Within DFT-HSE06, lanthanum-site germanium in hexagonal lanthanum sesquioxide (P3̄m1) (charge -2, spin 1/2, about C1 symmetry, nucleus: La with 7 O at 2.34 to 2.88 Å and 1 Ge at 3.25 Å, 3.25 Å from the atom with the most spin) (remark: this charge is never the stable one; the isotropic part lacks core polarization) is found to have a smallest-magnitude principal value of the ¹³⁹La hyperfine tensor of -7.41 MHz, a principal ¹³⁹La hyperfine coupling of second-largest magnitude of -9.79 MHz and a lanthanum-139 principal hyperfine constant Azz (largest in magnitude) of -9.91 MHz.